DFT results

At the r2SCAN level, the (001) surface of Ba2CaWO6 (space group I4/m) (ending in O over 2 Ba and, on the other side, ending in CaWO4 over O) shows a surface energy averaged over both terminations of 1.07 J/m2, an energy of occupied surface states above the valence band maximum of 1.02 eV and a mean direction-averaged surface stress (tensile positive) of 1.4 N/m.